Simulation summary

DFT (LDA) run on Ag5SnPbO6 (P312, trigonal), neutral native lead interstitial, 26-atom cell, from the pure elements (remark: doubtful: it includes the strain energy of another functional's geometry) finished: formation energy E_f = 0.45 eV
DFT-PBEsol run on HfZrCN (P3m1, trigonal), neutral hydrogen interstitial, 36-atom cell, from the pure elements finished: formation energy E_f = 0.43 eV
PET-MAD-S 1.6 (machine-learned potential) run on 6R-CaSi2 (R-3m), neutral Si interstitial, 24-atom cell, Si-rich finished: formation energy E_f = 2.40 eV
SevenNet-0 (machine-learned potential) run on M'-yttrium tantalate, neutral missing oxygen atom (3-fold site), 24-atom cell, from the pure elements finished: formation energy E_f = 6.94 eV